Calculated properties

Crystal & Symmetry & Theory & Result \\
\hline
MgSc2Se2Te2 & No. 5 & PET-MAD-S 1.6 (machine-learned potential) & lowest zone-centre optic mode frequency (negative when imaginary) 48.36 1/cm \\
GaBN2 & No. 39 & HSE06 & calculated minimum direct energy gap 4.623 eV \\